Computed values

(101)-oriented alpha-cristobalite SiO$_{2}$ with 4.9 Q3 Si-OH surface sites per nm², band of the symmetric Hf-O stretch of O bonded to C and Hf (one mode per cell) at the reacting site after the step O-Hf(OMe)3* → O-HfH(OMe)2* + H2C=O (earlier: Hf(OMe)4 monomer binds at O-H and loses OMe as MeOH), 1.6 nm² supercell by rev-vdW-DF2 (remark: the product may have lower forms) → bond length averaged over the stretching bonds 1.984 angstrom